DFT results

1. Sr2TiRuO6 (P4/mbm), +2% biaxial strain in the (001) plane: PBE magnetization M 0.2 μB/atom
2. TiSiC2 (P3m1): PW91 (remark: doubtful: it includes the strain energy of another functional's geometry) enthalpy of formation -0.2 eV per atom